Computed values

DFT-r2SCAN predicts that V substituting for Mn (14-fold site) in Mn3Au4 (space group I4/mmm) (1 in 15) (remark: not the ground state) has a ΔE_sub of 0.74 eV.